At the HSE level, an O vacancy near the interface of HfO2/SiO2 on Si(001) (4.5 Å into the amorphous HfO2 from interface 2, the first interface of SiO2 with HfO2, at a site bonded to 3 Hf) (remark: one site in one model) shows a net spin moment (charge state +2) of 0.00 μB and a shortest distance across the vacancy, Hf-Hf (charge state +2) of 3.77 Å. At the HSE level, an adatom of W on free-standing monolayer WSe2 (2H) under 2% biaxial tension (remark: the same atoms are lower as another defect; such sites, shapes and spins missed their lab check) shows a net spin moment (charge +1) of 1 μB, a net spin moment (charge 0) of 0.0 μB, a net spin moment (charge -1) of 1 μB and a net spin moment (charge -2) of 0.0 μB. According to HSE, near-interface oxygen vacancy in a-ZrO$_2$/a-Al$_2$O$_3$ (interface 1, depth 0.9 Å into a-Al$_2$O$_3$, CN(Al) = 2, CN(Zr) = 1) (remark: one site in one model) has a net spin moment (charge state +1) of 1 μB, a shortest distance across the vacancy, Al-Zr (charge state +1) of 3.60 Å and a largest Hirshfeld spin of one atom, on Al (charge state +1) of 0.52 μB. At the HSE level, interstitial C near the interface of SiO$_2$ with the polar 4H-SiC faces, (0001) and (000-1) (0.6 Å into the amorphous SiO2 from interface 2, the C face, (000-1), of 4H-SiC against SiO2, bonded to 1 C + 2 O at charge +2, bonded to 1 C + 1 H + 1 O + 1 Si at charge -2) (remark: one site in one model) shows a net spin moment (charge state +2) of 0.00 μB, a length of the C atom's shortest bond, to O (charge state +2) of 1.285 Å and an intrinsic atomic orbital (IAO) charge of the C atom (charge state +2) of 0.56 e. According to HSE, O vacancy with added S near the amorphous Al$_2$O$_3$/amorphous InGaZnO$_4$ interface (1.2 angstroms inside the Al$_2$O$_3$ (amorphous) from interface 1) (remark: one site in one model) has a net spin moment (charge state 0) of 0.00 μB, a length of the S atom's shortest bond, to Al (charge state 0) of 2.198 Å and an intrinsic atomic orbital (IAO) charge of the S atom (charge state 0) of -0.33 e. According to HSE, H_i near the a-SiO$_2$/a-InGaZnO$_4$ interface (z = 0.9 Å into a-InGaZnO$_4$ (z = 0 at interface 1), nearest bonded atoms 1 O at q = +1 and 2 Ga at q = -1) (remark: one site in one model) has a net spin moment (charge state +1) of 0.00 μB, a length of the H atom's shortest bond, to O (charge state +1) of 1.004 Å and an intrinsic atomic orbital (IAO) charge of the H atom (charge state +1) of 0.38 e. At the HSE level, H_i near the a-HfO$_2$/a-InGaZnO$_4$ interface (1.0 Å from interface 1 in a-InGaZnO$_4$, bonded to 1 O for q = +1 and to 1 In + 1 Zn for q = -1) (remark: one site in one model) shows a net spin moment (charge state +1) of 0.00 μB, a length of the H atom's shortest bond, to O (charge state +1) of 0.968 Å and an intrinsic atomic orbital (IAO) charge of the H atom (charge state +1) of 0.38 e. According to HSE, V_O + 2 H near the a-Al$_2$O$_3$/a-InGaZn$_4$O$_7$ interface (1.9 angstroms inside the Al$_2$O$_3$ (amorphous) from interface 1) (remark: one site in one model) has a net spin moment (charge state +2) of 0.00 μB. According to HSE, H adsorbed on free-standing single-layer GaSe (remark: the same atoms are lower as another defect; such sites, shapes and spins missed their lab check) has a net spin moment (charge +1) of 0.0 μB, a distance from the H atom to its nearest neighbour, Se (charge +1) of 1.47 Å, a height of the H atom above the sheet's outer atomic plane (charge +1) of 1.12 Å, a Bader charge of the H atom (charge +1) of -0.01 e, a net spin moment (charge 0) of 1 μB and a distance from the H atom to its nearest neighbour, Se (charge 0) of 1.52 Å. At the HSE level, an O vacancy with 2 N in place of 2 O beside it near the interface of amorphous HfO2 on amorphous In3GaZn2O8 (0.1 Å into the amorphous HfO2 from interface 1) (remark: one site in one model; the defect moves or rebonds away from this site) shows a net spin moment (charge state +3) of 1 μB and a largest Hirshfeld spin of one atom, on N (charge state +3) of 0.42 μB. According to HSE, phosphorus atom replacing sulfur in a free-standing 2H-WS$_2$ monolayer (remark: such sites, shapes and spins missed their lab check) has a net spin moment (charge -1) of 0.0 μB, a distance from the P atom to its nearest neighbour, W (charge -1) of 2.44 Å and a Bader charge of the P atom (charge -1) of -0.55 e. According to HSE, substitutional defect Mo_Si in an unsupported MoSi$_2$N$_4$ sheet one monolayer thick (remark: such sites, shapes and spins missed their lab check) has a net spin moment (charge +1) of 1 μB, a net spin moment (charge 0) of 2 μB and a net spin moment (charge -1) of 3 μB. At the HSE level, a vacancy of S in free-standing monolayer PdS2 (pentagonal) (remark: such sites, shapes and spins missed their lab check) shows a net spin moment (charge +1) of 1 μB, a net spin moment (charge 0) of 0.0 μB, a net spin moment (charge -1) of 1 μB and a net spin moment (charge -2) of 0.0 μB. At the HSE level, an O vacancy near the interface of orthorhombic Hf$_{0.5}$Zr$_{0.5}$O$_2$(100) on amorphous SiO$_2$ (5.7 Å into the orthorhombic Hf$_{0.5}$Zr$_{0.5}$O$_2$ layer from interface 2, coordinated by 2 Hf plus 1 Zr) (remark: one site in one model) shows a net spin moment (charge state +1) of 1 μB, a shortest distance across the vacancy, Hf-Zr (charge state +1) of 3.60 Å and a largest Hirshfeld spin of one atom, on Hf (charge state +1) of 0.25 μB. According to HSE, silicon atom replacing tellurium in a free-standing 2H-MoTe$_2$ monolayer (remark: such sites, shapes and spins missed their lab check) has a net spin moment (charge -1) of 1 μB, a distance from the Si atom to its nearest neighbour, Mo (charge -1) of 2.47 Å and a Bader charge of the Si atom (charge -1) of 0.04 e. At the HSE level, W_In with added H near the a-Al$_2$O$_3$/a-In$_3$GaZn$_2$O$_8$ interface (2.5 angstroms inside the In$_3$GaZn$_2$O$_8$ (amorphous) from interface 1) (remark: one site in one model) shows a net spin moment (charge state +1) of 1 μB and a largest Hirshfeld spin of one atom, on W (charge state +1) of 0.78 μB. At the HSE level, V_O+H+F near the interface of amorphous HfO$_2$ on amorphous InGaZn$_4$O$_7$ (0.6 angstroms inside the InGaZn$_4$O$_7$ (amorphous) from interface 1) (remark: one site in one model) shows a net spin moment (charge state 0) of 0.00 μB. At the HSE level, oxygen vacancy near the Al$_2$O$_3$/Al$_{0.25}$Ga$_{0.75}$N(0001) interface (depth 2.9 Å in a-Al$_2$O$_3$ from interface 2 with the N face (000$\bar{1}$) of Al$_{0.25}$Ga$_{0.75}$N, site with 3 Al neighbours) (remark: one site in one model) shows a net spin moment (charge state 0) of 0.00 μB and a shortest distance across the vacancy, Al-Al (charge state 0) of 2.54 Å. At the HSE level, the intralayer Mo interstitial in freestanding monolayer 2H-MoS$_2$ under 2% biaxial compressive strain (remark: the same atoms are lower as another defect; such sites, shapes and spins missed their lab check) shows a net spin moment (charge +1) of 1 μB, a net spin moment (charge 0) of 0.0 μB and a net spin moment (charge -1) of 1 μB. According to HSE, a near-interface Si vacancy in HfO$_2$/Si(001) (3.1 Å into the silicon beneath its HfO$_2$-covered top (001) surface (interface 1), position bonded to 4 Si) (remark: one site in one model) has a net spin moment (charge state 0) of 0.00 μB and a shortest distance across the vacancy, Si-Si (charge state 0) of 2.68 Å. At the HSE level, free-standing hexagonal BN monolayer with one B atom replaced by Ge (remark: such sites, shapes and spins missed their lab check) shows a net spin moment (charge +1) of 0.0 μB, a distance from the Ge atom to its nearest neighbour, N (charge +1) of 1.71 Å, a Bader charge of the Ge atom (charge +1) of 2.11 e, a net spin moment (charge 0) of 1 μB, a distance from the Ge atom to its nearest neighbour, N (charge 0) of 1.81 Å and a Bader charge of the Ge atom (charge 0) of 1.63 e. According to HSE, interstitial H in the Si$_4$O$_5$N$_2$/Si(001) interface region (bonded to 1 Si (charge +1) or 1 Si (charge -1), 1.3 Å into Si from interface 1) (remark: one site in one model; its depth differs with its charge) has a net spin moment (charge state -1) of 0.00 μB, a length of the H atom's shortest bond, to Si (charge state -1) of 1.471 Å and an intrinsic atomic orbital (IAO) charge of the H atom (charge state -1) of -0.10 e. At the HSE level, a single nitrogen vacancy near the interface of fully strained Al$_{0.25}$Ga$_{0.75}$N on (0001)-oriented GaN (3.5 Å inside Al$_{0.25}$Ga$_{0.75}$N, measured from interface 1 with the Ga-polar (0001) face of GaN, bonded to 1 Al and 3 Ga) (remark: one site in one model) shows a net spin moment (charge state +2) of 1 μB, a shortest distance across the vacancy, Ga-Ga (charge state +2) of 3.49 Å and a largest Hirshfeld spin of one atom, on Ga (charge state +2) of 0.16 μB. According to HSE, an O vacancy near the interface of amorphous Al2O3 on amorphous SiO2 (2.1 Å into the amorphous Al2O3 from interface 1, at a site bonded to 3 Al) (remark: one site in one model) has a net spin moment (charge state 0) of 0.00 μB and a shortest distance across the vacancy, Al-Al (charge state 0) of 2.73 Å. At the HSE level, a vacancy of Mo in free-standing monolayer 2H-MoSe2 (remark: such sites, shapes and spins missed their lab check) shows a net spin moment (charge +1) of 3 μB, a net spin moment (charge 0) of 4 μB and a net spin moment (charge -1) of 5 μB. According to HSE, a Si dangling bond (backed by three Si, a model of the Pb1 centre) with N in place of the Si near the interface of SiO$_2$/Si(001) (at a depth of 0.7 Å in the Si from interface 2) (remark: one site in one model) has a net spin moment (charge state -2) of 0.00 μB, a length of the N atom's shortest bond, to Si (charge state -2) of 1.646 Å and an intrinsic atomic orbital (IAO) charge of the N atom (charge state -2) of -1.16 e. At the HSE level, interstitial hydrogen near the SiO$_2$-on-Si$_{0.75}$Ge$_{0.25}$(110) interface, Si$_{0.75}$Ge$_{0.25}$ strained to Si (0.6 Å into the Si$_{0.75}$Ge$_{0.25}$ from interface 2, 2 Si neighbours at charge +1, 1 Si at charge -1) (remark: one site in one model) shows a net spin moment (charge state 0) of 1 μB, a length of the H atom's shortest bond, to Si (charge state 0) of 1.497 Å, an intrinsic atomic orbital (IAO) charge of the H atom (charge state 0) of -0.11 e and a largest Hirshfeld spin of one atom, on Si (charge state 0) of 0.41 μB. According to HSE, a near-interfacial (V_O + 2 H) defect in the a-Al$_2$O$_3$/bixbyite In$_2$O$_3$(001) heterostructure (2.4 Å deep in bixbyite-phase In$_2$O$_3$, relative to interface 1) (remark: one site in one model; the passivant doesn't stay bonded at the defect; its depth differs with its charge) has a net spin moment (charge state +3) of 1 μB and a largest Hirshfeld spin of one atom, on In (charge state +3) of 0.18 μB. At the HSE06+D3(BJ) level, the H-decorated O dangling bond at an Hf–O–Hf site near the interface of monolayer WSe$_2$ capped with amorphous HfO$_2$ (1.0 angstroms inside the HfO$_2$ (amorphous) from interface 2) (remark: one site in one model) shows a net spin moment (charge state 0) of 0.00 μB. At the HSE level, an N DB with three Ga back bonds near the Si$_3$N$_4$/GaN interfaces on the polar faces (1.0 Å from the Si$_3$N$_4$/N-face GaN(000$\bar{1}$) interface (interface 2), on the GaN side) (remark: one site in one model; the defect moves or rebonds away from this site) shows a net spin moment (charge state +1) of 0.00 μB, a length of the N atom's shortest bond, to Si (charge state +1) of 1.775 Å and an intrinsic atomic orbital (IAO) charge of the N atom (charge state +1) of -0.90 e. At the rev-vdW-DF2 on r2SCAN+rVV10 geometries level, a single Ne atom on a freestanding 1H-MoS$_2$ monolayer with one S vacancy in the top surface (saddle-point configuration for penetration) shows a net spin moment of 0.00 μB. At the HSE level, a carbon dangling bond (three silicon neighbors) with added fluorine near the interface between Al$_2$O$_3$ and the (0001) face of 4H-SiC (1.0 Å inside 4H-SiC from interface 2, Al$_2$O$_3$/4H-SiC on the (000$\bar{1}$) C face) (remark: one site in one model; the passivant doesn't stay bonded at the defect; the defect moves or rebonds away from this site) shows a net spin moment (charge state -1) of 1 μB, a length of the F atom's shortest bond, to Al (charge state -1) of 1.872 Å, an intrinsic atomic orbital (IAO) charge of the F atom (charge state -1) of -0.50 e and a largest Hirshfeld spin of one atom, on C (charge state -1) of 0.60 μB.